Computed values

hybrid DFT (HSE06) run on monoclinic HfO2 (space group P21/c), Cu migration by the interstitial mechanism, path: the lowest for long-range travel, charge +2 (remark: a rival form or path lies close; the supercell may bias an open shell's anisotropy; not checked against measurements) finished: dE_m/dε for in-plane biaxial strain, (001) plane (ε > 0 in tension) = -19 meV/%, strain coefficient of the migration energy under uniaxial tension along [100] = 47 meV/%